DFT results

Calculations on hexagonal LaTlO3 (space group P6_3/mmc) (fixed LaInO3 cell) with DFT-HSE06 yield a calculated band gap of 2.48 eV. With DFT-HSE06, we obtain for B3N2P (space group I-4m2) (at 3 GPa) a calculated band gap of 2.39 eV. With DFT-HSE06, we obtain for Cd3ZnSe4 (space group I-42m) a calculated band gap of 1.62 eV. With DSH, we obtain for rhombohedral CsKS (space group R-3m) a calculated band gap of 4.41 eV. With AM05, we obtain for tetragonal AgCuHgSnS4 (space group I-4) ((100) plane strained biaxially by +1%) a calculated band gap of 0.00 eV. With r2SCAN+SOC, we obtain for LaSc5O9 (space group Cm) (-2.4% uniaxial strain along [010], other dimensions held) a calculated band gap of 3.52 eV. With r2SCAN+SOC, we obtain for Ti3Zn2In (space group P4/mmm) a calculated band gap of 0.00 eV. With TASK, we obtain for scheelite ZrGeO4 ((001) plane strained biaxially by +1.5%) a calculated band gap of 5.13 eV. Calculations on rhombohedral Ge3Sn4 (space group R3m) with DFT-PBEsol yield a calculated band gap of 0.00 eV. With DFT (LDA), we obtain for monoclinic K2BaCd2O4 (space group C2/m) a calculated band gap of 1.35 eV. Calculations on monoclinic Cd4Zn2SeS3Te2 (space group C2) with M06-2X yield a calculated band gap of 3.75 eV. Calculations on tetragonal ordered Cs0.5Li0.5Br (space group P4/mmm) with HSE06@PBE yield a calculated band gap of 4.25 eV.